MoTe$_4$Br (P$\bar{1}$), freestanding sheet, N = 2 layers by GGA-PBE => ionization energy 4.93 eV
Ge$_6$Si$_3$C (Cm) by PBE+D3(BJ) (remark: doubtful: it includes the strain energy of another functional's geometry) => mixing energy relative to Ge$_3$Si$_2$ and Ge$_3$C$_2$ in the Cm structure 45.89 meV atom⁻¹
LiCl, (110) surface slab, ca. 7 Å thick by GGA-PBE => electron affinity (EA) 1.67 eV
hexagonal La2O3 (P-3m1) by HSE06@PBE => computed band gap E$_g$ 5.73 eV; vs observed: band gap = 5.8 eV (hexagonal)
Ga4TeSe2S (P2/m), sheet, 2 layers by PBE+D3(BJ) => ionization energy 5.24 eV
NbV2WSi8 (Pmmm), Ti substituting for V, 1 in 4 by r²SCAN => density of electronic states g(E) within roughly 0.4 eV on either side of the Fermi level 0.318 states/eV per atom
antifluorite Li2Se (Fm-3m), (111) surface, 6.9 Å film by PBE+D3 => surface energy per unit area 0.51 J m-2
Mo$_2$S$_2$TeSe (P3m1), Mo$_\text{Se}^{×}$ (site 2 of 2), 36-atom cell, chemical potentials of the pure elements by LDA (remark: doubtful: it includes the strain energy of another functional's geometry) => formation energy 5.00 eV
ZrNbO$_4$ (P$\bar{4}$m2), Ta$_\text{Zr}$, site fraction 1/4 by GGA-PBEsol => substitution energy E$_{sub}$ 3.06 eV
AsNbO$_4$ (Pmn2$_1$) by PBE+D3(BJ) => cell parameter a 3.933 Å, length of lattice vector b 7.262 Å, c 6.237 Å, crystal density 4.322 g/cm^3, ⟨d$_{NN}$⟩ 1.853 Å, avg. distance from As to its 4 NNs 1.968 Å
ScAl$_5$N$_6$ (R3), Sn$_\text{Sc}$, site fraction 1/4 by LDA => substitution energy E$_{sub}$ 5.50 eV
BiScSTe2, sheet by HSE03 (remark: doubtful) => ionization energy 6.20 eV